Calculated properties

Pd₆Se (space group P4/mmm) by PBEsol -> mean specific surface energy of the Wulff polyhedron 1.18 J m⁻², surface area fraction of the dominant form on the equilibrium crystal shape 31 %, flatness of the crystal's equilibrium form 1.65, particle elongation (Gibbs–Wulff construction) 1, sphericity of the Wulff shape 0.91, ΔEf (5 nm particle) 0.048 eV per atom